Calculations on the (100) tetragonal SrCrNiP2 surface (I-4m2, tetragonal) (7.6 Å thick film) with r²SCAN (remark: doubtful) yield a density of states within about 0.2 eV of the Fermi level of 0.662 states/eV per atom.
Calculations on the (110) cubic ScCoPdAl surface (F-43m, cubic) (6.5 Å thick film) with PBEsol yield a density of states within about 0.2 eV of the Fermi level of 0.789 states/eV per atom and a spin polarisation near the Fermi level of 1.22 %.
With PBEsol, we obtain for the (10-10) hexagonal Mg3Y3PtSi2 surface (P-62m, hexagonal) (6.2 Å thick film) a density of states within about 0.2 eV of the Fermi level of 0.482 states/eV per atom.
With r²SCAN, we obtain for the (10-10) surface of La3CoAl3Si2 (P-62m) (12.2 Å film) a density of states within about 0.2 eV of the Fermi level of 0.536 states/eV per atom.
With LDA, we obtain for the (001) surface of Ni2B (Pnma) (9.3 Å film) a density of states within about 0.2 eV of the Fermi level of 0.559 states/eV per atom.
With HSEsol+SOC, we obtain for the (11-20) surface of Ta3TiC2Sn2 (P3m1) (6.4 Å film) a density of states within about 0.2 eV of the Fermi level of 0.370 states/eV per atom.
Calculations on the (110) surface of Sc4Zr (I4/m) (5.1 Å film) with r2SCAN+SOC yield a density of states within about 0.2 eV of the Fermi level of 2.200 states/eV per atom.
With r²SCAN, we obtain for the (101) tetragonal MnFe2Al3 surface (P4/mmm, tetragonal) (8.1 Å thick film) a density of states within about 0.2 eV of the Fermi level of 0.486 states/eV per atom, a spin polarisation near the Fermi level of -16.59 % and a largest spin moment on one atom of 3.651 μB.
With HSE06, we obtain for the (100) surface of Fe2Pt3 (Fdd2) (4.6 Å film) a density of states within about 0.2 eV of the Fermi level of 0.366 states/eV per atom, a spin polarisation near the Fermi level of -13.03 % and a largest spin moment on one atom of 3.671 μB.
With r2SCAN+SOC, we obtain for the (100) surface of Cu3Ge (I4/mmm) (11.0 Å film) (remark: doubtful) a density of states within about 0.2 eV of the Fermi level of 0.278 states/eV per atom.
With PBEsol, we obtain for the (10-10) surface of BaRh2Zn (R-3m) (7.7 Å film) a density of states within about 0.2 eV of the Fermi level of 1.006 states/eV per atom.
Calculations on the (110) surface of Ti2NbSb (P4/mmm) (12.2 Å film) with rev-vdW-DF2 yield a density of states within about 0.2 eV of the Fermi level of 0.919 states/eV per atom.
Calculations on NiBi4 (P4/nbm) with SG4 yield a density of states within about 0.2 eV of the Fermi level of 0.489 states/eV per atom.
Calculations on the (100) surface of TaRu2Ge (I4/mmm) (4.1 Å film) with r2SCAN+SOC yield a density of states within about 0.2 eV of the Fermi level of 0.821 states/eV per atom.
With r²SCAN, we obtain for the (100) tetragonal Ta2Co surface (I4/mcm, tetragonal) (12.1 Å thick film) a density of states within about 0.2 eV of the Fermi level of 0.969 states/eV per atom.
Calculations on the (10-11) surface of AlB2 (P6/mmm) (18.3 Å film) with HSE06 yield a density of states within about 0.2 eV of the Fermi level of 0.076 states/eV per atom.
With HSE06, we obtain for a (100) film of BaRuIrAs2 (about 8 Å thick) a density of states within about 0.2 eV of the Fermi level of 0.369 states/eV per atom.
With optB86b-vdW, we obtain for LaCuGa (P-62m) a density of states within about 0.2 eV of the Fermi level of 0.616 states/eV per atom.
Calculations on monoclinic Ca2GaAl2 (C2/m, monoclinic) with HSE06 yield a density of states within about 0.2 eV of the Fermi level of 0.334 states/eV per atom.
Calculations on the (11-20) rhombohedral AuCu5Sn6 surface (R-3, rhombohedral) (3.6 Å thick film) with PBEsol yield a density of states within about 0.2 eV of the Fermi level of 0.586 states/eV per atom.
With HSE12, we obtain for orthorhombic MoCo3 (Pmmn, orthorhombic) a density of states within about 0.2 eV of the Fermi level of 0.186 states/eV per atom, a spin polarisation near the Fermi level of -2.55 % and a largest spin moment on one atom of 2.054 μB.
Calculations on HfTiCu (P4/mmm) with PBEsol yield a density of states within about 0.2 eV of the Fermi level of 0.571 states/eV per atom, a shear modulus (Hill average) of 57.91 GPa, a Young's modulus (Hill average) of 151.6 GPa, an elastic constant C11 of 210.5 GPa, an elastic constant C12 of 79.05 GPa and an elastic constant C13 of 110.6 GPa.
Calculations on a film, in (10-10) orientation, of Ca2RhZn3 (slab thickness of about 9 Å, indexed in the ordered cell, Ca atoms nearest the surface replaced with Sr) with PBEsol yield a density of states within about 0.2 eV of the Fermi level of 0.563 states/eV per atom.
Calculations on tetragonal Ca4ZrPd5 (P4/mmm, tetragonal) with rev-vdW-DF2 (remark: doubtful) yield a density of states within about 0.2 eV of the Fermi level of 0.408 states/eV per atom.